| crystal | system | method | zero-point energy [eV] | lowest harmonic wavenumber [cm-1] | highest harmonic wavenumber [cm-1] |
|---|---|---|---|---|---|
| gaseous SiO(OH)2⁺ | doublet, cation of: dihydroxooxosilicon | ωB97X-D3(BJ) | 0.850 | 257 | 3847 |